Simulation summary

Q: What does hybrid DFT (HSE06) give for rhombohedral germanium selenide?
A: The Nv*K* for holes (HSE06) is 11.8, the HSE06 hole effective mass along the lightest direction is 0.21 mₑ, the mh* in the heaviest direction (HSE06) is 0.61 mₑ, the minimum vertical separation between the two highest valence bands near the VBM (HSE06) is 2.22 eV, the assured HSE06 complexity factor for holes is 11.0 and the assured m*_DOS,h (HSE06) is 1.25 mₑ.